First-principles data

Task: estimate the HSE06 on r²SCAN geometries result for the Frank partial of interstitial type in ZnSe (zinc monoselenide) in F-43m, #216 (Burgers vector 1/3⟨111⟩, line along ⟨110⟩, fault plane (111), lowest core structure found, dipole array with cores 20 Å apart) (remark: this method missed its lab check).
Answer: highest filled level above the bulk valence band (over both cores, with a bulk gap of 2.42 eV) 0.64 eV and lowest empty level above the bulk valence band (over both cores, with a bulk gap of 2.42 eV) 2.22 eV

Q: What does r2SCAN meta-GGA give for the Frank partial of vacancy type in SiC (carborundum) in P6_3mc, #186 (4H polytype, Burgers vector 1/4[0001], line along ⟨11-20⟩, fault plane (0001), lowest core structure found, dipole array with cores 16 Å apart) (remark: the same calculation in HSE06 missed its lab check)?
A: The highest filled level above the bulk valence band (over both cores, with a bulk gap of 2.61 eV) is 0.57 eV and the lowest empty level above the bulk valence band (over both cores, with a bulk gap of 2.61 eV) is 1.74 eV.

Task: estimate the r2SCAN meta-GGA result for the Frank partial of vacancy type in BAs in F-43m (Burgers vector 1/3⟨111⟩, line along ⟨110⟩, fault plane (111), core structure: 5/7 ring, with every atom fourfold, dipole array with cores 14 Å apart) (remark: the same calculation in HSE06 missed its lab check; the cell has little or no gap, so it may not be converged).
Answer: highest filled level above the bulk valence band (over both cores, with a bulk gap of 1.4 eV) 0.25 eV and lowest empty level above the bulk valence band (over both cores, with a bulk gap of 1.4 eV) 0.32 eV

Task: estimate the HSE06 on r²SCAN geometries result for the perfect 60° dislocation in CdTe in F-43m (Burgers vector 1/2⟨110⟩, line along ⟨110⟩, glide plane (111), core structure: glide set, with a 5/7 ring and a single period, dipole array with cores 22 Å apart) (remark: this method missed its lab check).
Answer: highest filled level above the bulk valence band (over both cores, with a bulk gap of 1.52 eV) 0.83 eV and lowest empty level above the bulk valence band (over both cores, with a bulk gap of 1.52 eV) 1.44 eV

Q: What does HSE06 on r²SCAN geometries give for the threading mixed (a+c) dislocation in ZnO (zinc monoxide) in P6_3mc, #186 (Burgers vector 1/3⟨11-23⟩, line along [0001], glide plane (1-100), core structure: 5/7 ring, dipole array with cores 18 Å apart) (remark: this method missed its lab check)?
A: The highest filled level above the bulk valence band (with a bulk gap of 2.54 eV) is 0.19 eV and the lowest empty level above the bulk valence band (with a bulk gap of 2.54 eV) is 2.40 eV.

Q: What does r2SCAN meta-GGA give for the 30° Shockley partial in AlAs (aluminium arsenide) in F-43m, #216 (Burgers vector 1/6⟨112⟩, line along ⟨110⟩, glide plane (111), core structure: glide set, with its core atoms paired along the line, dipole array with cores 19 Å apart) (remark: the same calculation in HSE06 missed its lab check)?
A: The highest filled level above the bulk valence band (over both cores, with a bulk gap of 1.81 eV) is 0.68 eV and the lowest empty level above the bulk valence band (over both cores, with a bulk gap of 1.81 eV) is 1.40 eV.

Task: estimate the LAK on r²SCAN geometries result for the basal 90° Shockley partial in InN in P63mc (Burgers vector 1/3⟨1-100⟩, line along ⟨11-20⟩, glide plane (0001), core structure: glide set, with the double-period reconstruction, dipole array with cores 17 Å apart) (remark: the same calculation in HSE06 missed its lab check; the cell has little or no gap, so it may not be converged; bands overlap or are partly filled).
Answer: highest filled level above the bulk valence band (over both cores, with a bulk gap of 0.23 eV) 1.03 eV and lowest empty level above the bulk valence band (over both cores, with a bulk gap of 0.23 eV) 1.03 eV

Q: What does r2SCAN meta-GGA give for the perfect basal screw dislocation in GaN (gallium mononitride) in P6_3mc, #186 (Burgers vector 1/3⟨11-20⟩, line along ⟨11-20⟩, core structure: shuffle set, in the middle of a six-membered ring, dipole array with cores 16 Å apart) (remark: the same calculation in HSE06 missed its lab check)?
A: The highest filled level above the bulk valence band (with a bulk gap of 2.37 eV) is 0.16 eV and the lowest empty level above the bulk valence band (with a bulk gap of 2.37 eV) is 2.15 eV.

Task: estimate the dielectric-dependent r²SCAN hybrid on r²SCAN geometries result for the perfect 60° dislocation in AlP (aluminum monophosphide) in F-43m, #216 (Burgers vector 1/2⟨110⟩, line along ⟨110⟩, glide plane (111), core structure: glide set, with a 5/7 ring and a single period, dipole array with cores 19 Å apart) (remark: the same calculation in HSE06 missed its lab check).
Answer: highest filled level above the bulk valence band (over both cores, with a bulk gap of 2.58 eV) 0.68 eV and lowest empty level above the bulk valence band (over both cores, with a bulk gap of 2.58 eV) 2.12 eV

Task: estimate the dielectric-dependent r²SCAN hybrid on r²SCAN geometries result for the Frank partial of vacancy type in BP (boron monophosphide) in F-43m, #216 (Burgers vector 1/3⟨111⟩, line along ⟨110⟩, fault plane (111), lowest core structure found, dipole array with cores 13 Å apart) (remark: the same calculation in HSE06 missed its lab check).
Answer: highest filled level above the bulk valence band (over both cores, with a bulk gap of 2.0 eV) 0.35 eV and lowest empty level above the bulk valence band (over both cores, with a bulk gap of 2.0 eV) 1.52 eV

Task: estimate the r2SCAN meta-GGA result for the threading screw (c-type) dislocation in AlN (aluminium nitride) in P6_3mc, #186 (Burgers vector [0001], line along [0001], lowest core structure found, dipole array with cores 19 Å apart) (remark: the same calculation in HSE06 missed its lab check).
Answer: highest filled level above the bulk valence band (with a bulk gap of 4.91 eV) 1.03 eV and lowest empty level above the bulk valence band (with a bulk gap of 4.91 eV) 3.78 eV

Q: What does dielectric-dependent r²SCAN hybrid on r²SCAN geometries give for the 90° Shockley partial in AlSb (aluminium antimonide) in F-43m, #216 (Burgers vector 1/6⟨112⟩, line along ⟨110⟩, glide plane (111), core structure: glide set, with the double-period reconstruction, dipole array with cores 21 Å apart) (remark: the same calculation in HSE06 missed its lab check)?
A: The highest filled level above the bulk valence band (over both cores, with a bulk gap of 1.92 eV) is 0.33 eV and the lowest empty level above the bulk valence band (over both cores, with a bulk gap of 1.92 eV) is 1.22 eV.

Q: What does r2SCAN meta-GGA give for the 30° Shockley partial in BN in F-43m (Burgers vector 1/6⟨112⟩, line along ⟨110⟩, glide plane (111), core structure: shuffle set, without the glide set's core column, dipole array with cores 12 Å apart) (remark: the same calculation in HSE06 missed its lab check)?
A: The highest filled level above the bulk valence band (over both cores, with a bulk gap of 5.0 eV) is 0.31 eV and the lowest empty level above the bulk valence band (over both cores, with a bulk gap of 5.0 eV) is 1.80 eV.

Task: estimate the dielectric-dependent r²SCAN hybrid on r²SCAN geometries result for the perfect 60° dislocation in Ge (germanium) in Fd-3m, #227 (Burgers vector 1/2⟨110⟩, line along ⟨110⟩, glide plane (111), core structure: glide set, with a 5/7 ring and a single period, dipole array with cores 20 Å apart) (remark: the same calculation in HSE06 missed its lab check; the cell has little or no gap, so it may not be converged; bands overlap or are partly filled).
Answer: highest filled level above the bulk valence band (with a bulk gap of 0.59 eV) 0.00 eV and lowest empty level above the bulk valence band (with a bulk gap of 0.59 eV) 0.15 eV

Q: What does dielectric-dependent r²SCAN hybrid on r²SCAN geometries give for the Frank partial of vacancy type in GaAs in F-43m (Burgers vector 1/3⟨111⟩, line along ⟨110⟩, fault plane (111), core structure: 5/7 ring, with every atom fourfold, dipole array with cores 17 Å apart) (remark: the same calculation in HSE06 missed its lab check; the cell has little or no gap, so it may not be converged; an electronic state is unsure; bands overlap or are partly filled)?
A: The highest filled level above the bulk valence band (over both cores, with a bulk gap of 1.37 eV) is 0.57 eV and the lowest empty level above the bulk valence band (over both cores, with a bulk gap of 1.37 eV) is 0.77 eV.

Task: estimate the dielectric-dependent r²SCAN hybrid on r²SCAN geometries result for the perfect screw dislocation in Si (elemental silicon) in Fd-3m, #227 (Burgers vector 1/2⟨110⟩, line along ⟨110⟩, core structure: glide set, reconstructed with a double period, dipole array with cores 19 Å apart) (remark: the same calculation in HSE06 missed its lab check).
Answer: highest filled level above the bulk valence band (with a bulk gap of 1.14 eV) 0.22 eV and lowest empty level above the bulk valence band (with a bulk gap of 1.14 eV) 0.93 eV